La4YAu5 in P4/mmm was studied in PET-OMAD-S (machine-learned potential), where its average volume per atom equals 25 Å³ per atom.
Within SOGGA, the (1 1 1) surface of platinum(II,IV) oxide (Pt<sub>3</sub>O<sub>4</sub>) in Pm-3n (8.1 Å thick film) is found to have a theoretical energy band gap of 0.0 eV.
Within HSE06, TiNb<sub>5</sub>Ge<sub>2</sub> in Amm2 is found to have a theoretical energy band gap of 0.0 eV.
Within HISS, the (11-20) surface of CuGePS in R3m (9.3 Å film) is found to have an IP of 5.9 eV.